DFT results

WSSe in Pmma, 2D sheet, 4-layer by r2SCAN+D3(BJ) → hole effective mass (harmonic mean over directions) 0.789 mₑ